Computed values

When a C atom (bonded to 2 O and C) of intact adsorbed EtCOOH on p(2×2)-O/Ir(111) (0.25 ML, fcc hollow) (0.98 nm⁻² coverage) is calculated with r2SCAN+rVV10 (remark: at best metastable, as a reacted form is lower), the shortest bond length C-O is 1.24 Å, the longest bond length C-O is 1.30 Å, the bond length C-C is 1.50 Å and the height above the adsorbate-free surface's top heavy atom is 2.0 Å.

When a C atom (in C2F3O2; bonded to 2 O and C) of the adsorbed product of the step OH* + CF3COOH → O2CCF3* + H2O on (010)-oriented β-Ga$_{2}$O$_{3}$ with a hydroxylated surface (terminal OH: 5.8 × 10¹⁴ cm⁻², bridging OH: 5.8 × 10¹⁴ cm⁻²) (0.73 nm⁻² coverage) is calculated with r2SCAN+rVV10 (remark: the product may have lower forms), the shortest bond length C-O is 1.24 Å, the longest bond length C-O is 1.27 Å, the bond length C-C is 1.54 Å and the height above the adsorbate-free surface's top heavy atom is 0.5 Å.